r2SCAN meta-GGA predicts that a Ga atom (bonded to 4 O; 3.69 Å from the defect) at an O vacancy holding one H (charge -1; as H on metal; the missing O was bonded to 1 In, 1 Ga and 2 Zn; nearest metals Zn at 1.9 Å, Zn at 1.9 Å, In at 2.5 Å, Ga at 2.9 Å and In at 3.4 Å) in amorphous mixed oxide of indium, gallium and zinc in the atomic proportions 1:1:2 (remark: such values missed their lab check; a learned potential made the glass; it may ionize in a larger cell; metals trap two of the electrons, and in HSE06 such forms are almost never as stable as charge +1; includes a lasting rearrangement of the glass) has a ⁷¹Ga C_Q of 20.9 MHz and an electric field gradient asymmetry parameter of 0.28.